We ran r2SCAN on cubic Co1 Ir3 Lu4 [Im-3m] and found that its rigidity modulus is 66 GPa and its tensile modulus is 171 GPa.
When rhombohedral Ac1 Na1 Te2 [R-3m] is calculated with r²SCAN+rVV10, the theoretical density is 5.78 g/cm³ and the E<sub>coh</sub> is 4.15 eV/atom.
We ran r2SCAN on a neutral S vacancy (V<sub>S</sub>) in rhombohedral As2 Ca3 Ga2 S2 [R-3m] and found that its total magnetic moment difference (cell with one vacancy minus perfect cell) is 0.00 μ_B.
When rhombohedral F5 H2 O7 Y7 [R3] is calculated with r2SCAN, the theoretical density is 5.04 g/cm³, the energy relative to the most stable decomposition products is 22 meV per atom and the E<sub>coh</sub> is 6.44 eV/atom.
We ran r²SCAN+rVV10 on the (10-1) surface of B2SO6 [C2] and found that its surface energy is 1.03 J/m^2.
We ran r²SCAN+rVV10 on triclinic As6 Gd1 S35 Sb17 Te1 [P1] and found that its volume is 24.7 Å3/atom.
When orthorhombic F8 Ni1 Ti1 [P2<sub>1</sub>2<sub>1</sub>2] (NM calculation) is calculated with r²SCAN+rVV10, the volume is 11.4 Å3/atom.
When monoclinic Ni1 Pt3 W2 [C2/m] is calculated with r2SCAN (remark: the magnetic order is undecided), the maximum on-site magnetic moment is 0.36 μ_B, the saturation magnetization is 0.08 T, the Fermi-level spin polarization magnitude is 3 % and the energy by which FM order is favored over the best competing order is 0.0 meV per magnetic atom.
We ran r2SCAN on the (101) surface of OsIrSiP3 [Pm] and found that its surface energy is 1.89 J/m^2.
We ran HSE06 on rhombohedral Mg5 S6 [R-3m] and found that its volume is 18.2 Å3/atom.
When rhombohedral Sc1 Se3 Tl1 Zn1 [R3m] (gap: HSE06, wavelength: 589, thickness: 500) is calculated with r²SCAN with independent particles and HSE06's gap, the difference in optical absorption threshold between polarizations is 0.37 eV, the abs. coeff. (589 nm) is 0.00 per μm, the theoretical maximum solar cell efficiency for a film 500 nm thick is 10.1 % and the electronic contribution to the relative permittivity at the independent-particle level is 7.72.
We ran r²SCAN+rVV10 on monoclinic Cs4 Mg1 S3 [P2<sub>1</sub>] and found that its ΔE<sub>f</sub> is -1.40 eV/atom.
We ran r2SCAN on trigonal Fe2 Ga3 [P-3m1] (remark: the magnetic order is undecided) and found that its maximum on-site magnetic moment is 2.44 μ_B, its saturation magnetization is 0.00 T, its Fermi-level spin polarization magnitude is 0.00 % and its energy by which FM order is favored over the best competing order is -2 meV per magnetic atom.
When a (120) slab of orthorhombic O3 Ra1 Ti1 [Pbcm] is calculated with r2SCAN, the surface energy is 0.56 J/m^2.
We ran DD-r²SCANH with spin-orbit coupling on trigonal B3 Ga2 O9 Tl1 [P-3c1] and found that its theoretical band gap is 5.29 eV.
When hexagonal In3 Sc2 Se6 Y1 [P6<sub>3</sub>/mcm] is calculated with HSE06, the theoretical minimum direct energy gap is 0.64 eV and the theoretical band gap in the presence of spin-orbit coupling is 0.60 eV.
When orthorhombic Ga1 Sb3 Sn1 Zn1 [Imm2] is calculated with HSE06, the theoretical band gap is 0.32 eV.
When cubic Ga7 Hf1 Sb8 [F-43m] is calculated with r²SCAN+rVV10, the volume is 29.5 Å3/atom.
When a neutral Te vacancy (V<sub>Te</sub>) in trigonal Ag1 As1 Ba2 Li2 Te2 [P3m1] is calculated with r²SCAN+rVV10, the total magnetic moment difference (cell with one vacancy minus perfect cell) is 1.02 μ_B.
We ran r²SCAN+rVV10 on rhombohedral O3 Rb1 Sb1 [R-3] and found that its Fröhlich coupling constant for electrons is 2.06, its large-polaron binding energy E<sub>p</sub> (electrons) is 109.7 meV, its phonon-renormalised electron mass (Fröhlich polaron) is 0.637 m_e, its total (electronic + ionic) dielectric constant used for polaron modeling is 7.1 and its mean longitudinal optical phonon energy ħω_LO is 52 meV.
We ran a fit to the RPA's screening (on r²SCAN's bands) on monoclinic B2 Bi1 Ga1 O6 [C2] and found that its inverse screening length is 1.37 Å⁻¹.
When a (010) slab of monoclinic H3 Li1 O4 Si1 [Pc] is calculated with r²SCAN+D4, the surface energy is 0.58 J/m^2.
We ran r2SCAN on orthorhombic potassium dititanate [Pbam] and found that its ΔE<sub>f</sub> is -2.86 eV/atom.
When monoclinic Be1 Ca2 P4 Zn3 [C2/m] is calculated with evGW0, the theoretical band gap is 1.77 eV.
When a (021) slab of C49 zirconium disilicide is calculated with r2SCAN, the H adsorption energy (r2SCAN) is -0.63 eV, the N adsorption energy (r2SCAN) is -1.20 eV and the r2SCAN adsorption energy of H relative to that of N is 0.57 eV.
We ran r2SCAN on tetragonal Au2 Ta1 [P4/nmm] and found that its theoretical density is 18.10 g/cm³, its energy relative to the most stable decomposition products is -2 meV per atom, its E<sub>coh</sub> is 5.03 eV/atom and its density of states at the Fermi level is 0.35 per eV per atom.
When monoclinic B4 Hf1 O8 [C2/c] is calculated with HSE06, the magnetic moment is 0.00 μB per atom.
Measurements on PbY2S4 (orthorhombic, Cmc21) find a density of 4.9719 g/cm³ (calculated from X-ray cell). We ran r2SCAN on PbY2S4 [Cmcm] and found that its theoretical density is 4.89 g/cm³, its energy relative to the most stable decomposition products is 3 meV per atom and its E<sub>coh</sub> is 5.17 eV/atom.
We ran r2SCAN on orthorhombic Fe1 Mg2 N6 Ti3 [Pmma] and found that its volume is 11.2 Å3/atom.
When hexagonal H1 Se16 W8 [P-6m2] is calculated with r2SCAN, the ΔE<sub>f</sub> is -0.53 eV/atom.
We ran r2SCAN on LiY8Cu3P4O8 [Aem2] and found that its ΔE<sub>f</sub> is -2.61 eV/atom.
When monoclinic Ge1 Li2 Se3 [P2<sub>1</sub>/c] is calculated with r²SCAN+rVV10, the rigidity modulus is 11 GPa and the tensile modulus is 29 GPa.